Simulation summary

When rock-salt PbTe (Fm-3m) (-0.5% biaxial strain in the (110) plane) is calculated with DFT-PBE, the lowest optical phonon at the zone centre (negative if imaginary) is 25.52 cm⁻¹.
When CdHgZnS₃ (P3m1) (-3.6% (0001) biaxial strain) is calculated with DFT-PBEsol, the lowest optical phonon at the zone centre (negative if imaginary) is 24.48 cm⁻¹.
When Ba₂SrO₃ (P3̄m1) (under an applied pressure of 4 GPa) is calculated with DFT-PBE, the lowest optical phonon at the zone centre (negative if imaginary) is 63.14 cm⁻¹ and the mean electronic relative permittivity is 4.188.
When chalcopyrite CuAlS2 (I-42d) is calculated with DFT-PBE, the lowest optical phonon at the zone centre (negative if imaginary) is 79.40 cm⁻¹.